DFT results

Calculations on NiPd₃Si₈ [Pm-3m] with OFR2 (remark: doubtful) yield a density of states within about 0.4 eV of the Fermi level of 0.315 states/eV per atom and an energy of mixing from NiSi2 and PdSi2 in the Fm-3m structure of 9.345 meV/atom.
With PBEsol, we obtain for Ta₄ZrRh [P4/mmm] a bulk modulus of 188 GPa.
Calculations on Ba₄AuGa [P4/mmm] with MACE-MPA-0 (machine-learned potential) yield an energy of formation of -0.38 eV per atom.
Calculations on PtCu [P6₃/mmc] with PBEsol yield a density of states within about 0.4 eV of the Fermi level of 0.531 states/eV per atom and a highest zone-centre vibration of the computed cell of 242.8 cm⁻¹.
With r²SCAN+rVV10, we obtain for ReSn₂S₂Se₄ [P3m1] a volume of 23.5 Å³ per atom.
Calculations on CaTl₂GeSe₄ [I-42m] (on the lattice of CaTl2SiSe4) with HSE06 yield a mean distance to the nearest neighbour of 2.672 Å and a mean distance from the Ge site to its 4 nearest neighbours of 2.378 Å.
With PBEsol, we obtain for CsTiO₆I [P312] a mean electron mass of 0.77 electron masses.
With r2SCAN, we obtain for NaK₂Cl₃ [I4/mmm] a computed smallest direct gap of 5.660 eV.